r2SCAN run on VTi3N4 in Cmmm, Mn at the vanadium position (Mn_V), 1 of 4 replaced (remark: doubtful: the cells may be in different spin or electronic states, so their differences needn't come from the stated change) finished: mean density of states in a window of roughly ±0.4 eV centred on EF = 0.397 states/eV per atom
HSE06 run on Pt3Ru in P4/mmm (remark: doubtful: it includes the strain energy of another functional's geometry) finished: E_form = -0.02 eV atom⁻¹
PBEsol run on CrMoPt2Pd2 in Pmm2 finished: E_form = -0.19 eV atom⁻¹
PBEsol+DMFT run on SrNi2P2 in I4/mmm, (100) surface, 3.9 Å film finished: maximum dynamically screened moment of a d shell in the paramagnetic state = 0.035 Bohr magnetons, maximum instantaneous local moment of a d shell = 0.984 Bohr magnetons
r2SCAN+rVV10 run on Ga2SSe2 in I4_1md, neutral S on the Se site (S_Se), periodic cell with 50 atoms finished: calculated largest Eg near the Fermi energy = 2.333 eV, calculated ε(lowest unoccupied) − ε(highest occupied) = 2.333 eV
LAK run on BiPd6La in P4/mmm, neutral Pd interstitial (Pd_i), 32 atoms per supercell, pure elements as reference (remark: doubtful: it includes the strain energy of another functional's geometry) finished: ΔEf = 2.49 eV
HSE06+D3(BJ) run on SiSe2 in P21/c, I substituting for Se (site 2 of 4), 1 in 16 finished: calculated largest Eg near the Fermi energy = 1.638 eV, calculated ε(lowest unoccupied) − ε(highest occupied) = 0.000 eV; vs experiment: undoped SiSe2 (phase not stated): band gap = 2.4 eV
MS1 run on ordered In0.375Ga0.625P0.25As0.75 in P1, Zn at the In position (Zn_In) (site 3 of 3), 1 of 6 replaced (remark: doubtful: it includes the strain energy of another functional's geometry) finished: ΔE_sub = 0.39 eV